Calculated properties

[HSE06+BSE] rhombohedral AgBiSe2 (R-3m), at 3 GPa: median optical transition energy = 2.686 eV
[DFT-HSE06] Cd2Cu2Ba2O5 (C2/m): θD from elastic constants = 223.7 K
[AM05] C4I2F6Te (C2/c) (remark: doubtful): direction-averaged hole mass mh (harmonic mean) = 7.321 m₀
[DFT-PBEsol] HfZr4N5 (I4/mmm): volume per atom = 11.7 Å^3/atom
[DFT-PBEsol] Ce2O3 (P-3m1), -4.5% biaxial strain in the (11-20) plane, other dimensions held (remark: doubtful): density of states N(E) averaged over approximately EF ± 0.2 eV = 1.471 states/eV per atom
[MACE-MPA-0 (machine-learned potential)] AlPtCoNb (F-43m): elastic stiffness coefficient c11 = 151.7 GPa, elastic stiffness coefficient c12 = 225.1 GPa, elastic stiffness coefficient c44 = -11.93 GPa
[vdW-DF3-opt2] Sn3MoS7Te (P3m1): formation energy per atom = -0.43 eV per atom
[DFT-r2SCAN] L12 Ni3Sn (Pm-3m), +1% biaxial strain in the (001) plane: density = 9.643 g/cm^3, mean nearest-neighbour distance = 2.609 Å, shortest center-to-vertex distance in the Ni coordination polyhedron = 2.609 Å, first-shell Ni bond distance (max.) = 2.636 Å, εzz (z normal to the (001) plane) = -1.079 %
[MACE-MPA-0 (machine-learned potential)] Ta4VC4 (I4/m): formation energy per atom = -0.64 eV per atom
[r²SCAN+D3(BJ)-ATM] C4H8N2O2Se (P-1), -0.5% biaxial strain in the (010) plane (remark: doubtful): direction-averaged hole mass mh (harmonic mean) = 3.536 m₀
[HSE06+D3] Bi5SbS4Te5 (P3m1), +1% biaxial strain in the (0001) plane: theoretical smallest direct gap = 0.603 eV, strain energy Es = 1.478 meV atom⁻¹, average in-plane stress (tensile positive) = 0.837 GPa
[DFT-r2SCAN] CoMn2NbO6 (P1): net spin moment = 0.20 μB per atom
[DFT-PBEsol] Mn2HfAs2 (I4/mmm): lowest Γ-point phonon frequency excluding acoustic modes (imaginary reported as negative) = 72.61 1/cm
[MACE-MPA-0 (machine-learned potential)] Sn2Mg2PAs3 (Pm): transverse elastic wave velocity in the polycrystal = 1.878 km/s, θD from elastic constants = 208.3 K
[DFT-PBEsol] Sc2Ba2O5 (P4/mmm): volume per atom = 15.4 Å^3/atom
[DFT-HSE06] AlYBaO4 (Imma), on the lattice of BaScAlO4: theoretical electronic band gap = 3.78 eV